We ran r2SCAN with spin–orbit coupling on Cl$_8$Cs$_3$MgRb$_3$ (space group R$\bar{3}$m) and found that its r2SCAN+SOC band gap is 5.04 eV.
We ran r2SCAN with spin–orbit coupling on Ca$_3$MgTe$_4$ (space group P4/mmm) and found that its r2SCAN+SOC band gap is 1.60 eV.
When C$_{18}$H$_{10}$FeN$_6$Pd (space group Pnnm) is calculated with r2SCAN with spin–orbit coupling, the r2SCAN+SOC band gap is 2.08 eV.
In experiments on In4O12Sn3 (R-3), the optical gap is 3.5 eV (rough estimate from transmission spectrum, degenerate n-type sputtered film, optical transmission). We ran r2SCAN with spin–orbit coupling on In$_4$O$_{12}$Sn$_3$ (space group P1) and found that its r2SCAN+SOC band gap is 1.79 eV.
We ran r2SCAN with spin–orbit coupling on Br$_8$PtZn$_2$ (space group C2/m) and found that its r2SCAN+SOC band gap is 1.50 eV.
We ran r2SCAN with spin–orbit coupling on BrF$_2$HPb (space group P2$_1$/m) and found that its r2SCAN+SOC band gap is 3.22 eV.
We ran r2SCAN with spin–orbit coupling on AuCs$_2$CuH$_6$ (space group I4/mmm) and found that its r2SCAN+SOC band gap is 2.21 eV.
Experimentally, AgIO4 (I41/a) has an optical gap of 1.69 eV (powder, direct, UV-vis diffuse reflectance). We ran r2SCAN with spin–orbit coupling on AgIO4 (space group I41/a) and found that its r2SCAN+SOC band gap is 0.41 eV.